Computed values

According to revTPSS, Hf2TaC3 (Pnma) has an energy of formation of -0.97 eV per atom.